According to DD-PBE0 on HSE06 geometries, Hf on Ga's site next to interstitial O in β-Ga2O3 in C2/m (charge 0, spin 1/2, on the Ga site with 6 O at a mean 2.00 Å, about C1 symmetry) (remark: this charge is never the stable one) has a total spin population on the Ga atoms of -0.02 electrons, a total spin population on the Hf atoms of -0.01 electrons and a total spin population on the O atoms of 1.03 electrons.